DFT results

clean Ru(0001), reaction Hf(NEtMe)4 → Hf(NEtMe)3* + NEtMe* (Hf(NEtMe)4 = tetrakis(ethylmethylamido)hafnium) at a full inhibitor layer of trimethoxy(propyl)silane (bound by Si(nPr)(OMe)3 → SiC6H15O3* + ½ H2; 1.9 per nm²), 1.57 nm² supercell | r2SCAN+rVV10 (remark: the inhibitors move aside, over an unknown barrier) | d(Hf–N) of the reacting pair at the TS: 3.34 Å | d(N–Ru) of the reacting pair at the TS: 2.13 Å